First-principles data

Q: What does r²SCAN+rVV10 give for the reaction PH3(g) + H* → PH2* + H2(g) (exchange with a surface group; the two bonds swap partners) at a surface Si atom on H-passivated Si(001)-(2×1) with −1.5% biaxial in-plane strain (2.29 nm² supercell) (remark: not checked against measurements)?
A: The activation barrier relative to the adsorbed state is 2.10 eV, the transition-state energy relative to the separated reactants is 1.92 eV, the activation energy of the reverse reaction starting from the adsorbed products is 2.22 eV and the overall activation energy, largest rise from any state to a later one, with desorption included is 2.10 eV.

Task: estimate the HSE06-D3(BJ)//r²SCAN+rVV10 with a ωB97M-V cluster correction result for the etch step (*NH)(*O)2SiF + HF(g) → (*NH)(*O)SiF2 + *OH (HF breaking the Si-O back bond; NH in place of one of the site's O neighbours) on (101)-oriented α-cristobalite SiO2 with 4.9 single surface silanol groups per square nanometer (cell area 1.63 nm²) (remark: r2SCAN+rVV10 missed its lab check on barriers).
Answer: activation barrier relative to the adsorbed reactants 1.57 eV, transition-state energy relative to the separated reactants 0.94 eV and backward activation energy Ea,b 0.54 eV

Task: estimate the r²SCAN+rVV10 result for the reaction AsH3(g) → AsH2* + H* (dissociative adsorption) at the two atoms of one dimer (bare Ge and bare Ge) on clean, 2×1-reconstructed three-layer Ge film on Si(001) (2.36 nm² supercell) (remark: this method missed its lab check on barriers).
Answer: activation barrier relative to the adsorbed state 0.78 eV, transition-state energy relative to the separated reactants -0.06 eV and ΔE‡_rev 1.67 eV

Q: What does HSE06-D3(BJ)//r²SCAN+rVV10 give for the reaction Ru(dmbd)(CO)3 → Ru(dmbd)(CO)2* + CO (Ru(dmbd)(CO)3 = tricarbonyl(2,3-dimethylbutadiene)ruthenium) on β-Si3N4(0001) with 6.0 OH and 6.0 NH per nm² (1.50 nm² cell) (remark: r2SCAN+rVV10 missed its lab check on barriers; the slab has a lower form)?
A: The activation energy from the adsorbed state is 1.58 eV and the transition-state energy relative to the separated reactants is 0.90 eV.